Calculated properties

Crystal, Symmetry, Functional, Volume [Å³ per atom]
potassium sodium neptunium chloride (KNaNpCl6), Cm, DFT-PBEsol, 29.5